{"formula": "(001)-oriented tetragonal Cs2CdF4 surface", "sg": "I4/mmm, tetragonal", "case": "t_film = 22.3 Å", "xc": "HSE06 hybrid DFT", "calculated Eg [eV]": 5.86}
{"formula": "orthorhombic Fe2Cu4PtNi", "sg": "Amm2, orthorhombic", "xc": "r2SCAN meta-GGA", "crystallographic density Dx [g/cm3]": 10.53, "mean NN distance [Å]": 2.515, "lattice parameter a [Å]": 4.239, "lattice constant b [Å]": 5.101, "unit-cell parameter c [Å]": 9.036, "average distance from Fe to its 12 nearest neighbors [Å]": 2.587}
{"formula": "tetragonal NbTaC2", "sg": "P4/mmm, tetragonal", "xc": "DFT (PBEsol)", "DOS within ~0.2 eV of EF [states/eV per atom]": 0.335, "mean Fermi velocity ⟨vF⟩ [10⁵ m/s]": 8.660}
{"formula": "NdRh2Si2", "sg": "I4/mmm", "case": "(100) surface, 8.1 Å film", "xc": "MACE-MPA-0 (machine-learned potential)", "surface formation energy [J/m^2]": 1.51}